Calculated properties

Within detailed balance with unit sticking on optB88-vdW//rev-vdW-DF2, AlH2(CH2CHCH2) adspecies on the Al termination of Ni2Al3(10-11) (remark: the same calculation in rev-vdW-DF2 missed its lab check on binding energies) is found to have a lg(k_des/s⁻¹) at T = 200 °C of -8.5, a lg(k_des/s⁻¹) at T = 300 °C of -3.7 and a lg(k_des/s⁻¹) at T = 400 °C of -0.3.
CH3Br adsorbed on Sc/Si-terminated ScSi(010) (axes c < a < b) was studied in detailed balance with unit sticking on rev-vdW-DF2 (remark: this method missed its lab check on binding energies), where its lg(k_des/s⁻¹) at T = 200 °C equals 7.7, its lg(k_des/s⁻¹) at T = 300 °C equals 8.9 and its lg(k_des/s⁻¹) at T = 400 °C equals 9.7.
Within detailed balance with unit sticking on r²SCAN+rVV10//rev-vdW-DF2, [CH3][N]1[SiH]2[N]([CH3])[C]12[CH3] adsorbed on Ni/Si-terminated NiSi(010) (axes b < a < c) (remark: the same calculation in rev-vdW-DF2 missed its lab check on binding energies; a pose with a barely broken bond is lower; some starts fell apart, so it may be short-lived) is found to have a lg(k_des/s⁻¹) at T = 200 °C of -18.2, a lg(k_des/s⁻¹) at T = 300 °C of -11.3 and a lg(k_des/s⁻¹) at T = 400 °C of -6.5.
CH3CH2CCH on the mixed cobalt/silicon-terminated CoSi2 (110) surface was studied in detailed balance with unit sticking on RPBE//rev-vdW-DF2 (remark: the same calculation in rev-vdW-DF2 missed its lab check on binding energies), where its lg(k_des/s⁻¹) at T = 200 °C equals 1.3, its lg(k_des/s⁻¹) at T = 300 °C equals 4.3 and its lg(k_des/s⁻¹) at T = 400 °C equals 6.4.